DFT results

| compound | symmetry | case | method | average nearest-neighbor distance [angstrom] | shortest Ru nearest-neighbour distance [angstrom] | largest Ru–ligand distance in the first coordination shell [angstrom] |
|---|---|---|---|---|---|---|
| Bi₂RuFeO₆ | R3 | (0001) biaxial strain, ε_∥ = +3%, ε_⊥ = 0 | PBEsol | 2.094 | 2.052 | 2.052 |